1. silicon (100) surface (2×1) whose dimers each carry one hydrogen atom and one OH group, with all the groups on the same side of the row, surface Si atom (bonded to O and 2 Si, and to F of the adsorbate; 0.7 Å below the adsorbate-free surface's top heavy atom) beside reacted SF4 (split into F2S (with no bond to the surface) and 2 × F (on Si)), areal coverage of 0.85 per square nanometer: PBEsol ΔSCF on r2SCAN+rVV10 geometries (remark: its lab check passed, but had no case like this; the surface is metastable, as it has a lower form; other products may be lower) Si 2p3/2 core ionization energy (relative to the vacuum level of the surface with no adsorbate, calibrated using one experimental peak) 105.55 eV, Si 2p3/2 BE shift from the substrate signal 1.84 eV
2. amorphous oxide with a metal composition of In:Ga:Zn = 2:1:3, O atom (bonded to 1 In and 3 Zn; 3.82 Å from the defect) at interstitial H (charge +1; as a hydroxyl; nearest metals Zn at 2.2 Å, Zn at 2.4 Å, Zn at 2.4 Å, Zn at 2.5 Å and Zn at 3.2 Å): r²SCAN (remark: such values missed their lab check; a learned potential made the glass; includes a lasting rearrangement of the glass) oxygen-17 quadrupolar coupling C_Q 1.94 MHz, EFG asymmetry parameter η 0.85